First-principles data

Compound & Symmetry & System & Theory & Remark & Surface energy [J/m2] \\
\hline
Ti2ON2 (1 -3 1) & No. 1 & - & r²SCAN+rVV10 & - & 1.47 \\
Ag5Te4 (0 0 1) & No. 87 & - & r²SCAN+rVV10 & - & 0.45 \\
ordered Ge0.125Si0.875O2 (0001) & No. 152 & - & DFT-r2SCAN & perhaps lowered by a distortion & 2.40 \\
SrCeO3 & Pnma & (010) surface & DFT-r2SCAN & - & 0.92 \\
HfVB4 & P6/mmm & (10-13) surface & DFT-r2SCAN & - & 2.91 \\
S4N4 (3 2 1) & No. 121 & - & DFT-r2SCAN & - & 0.02 \\
Re2TaHf (3 1 1) & No. 225 & - & DFT-r2SCAN & - & 3.49 \\
Sn3Te4 (0001) & No. 166 & - & r²SCAN+rVV10 & - & 0.17 \\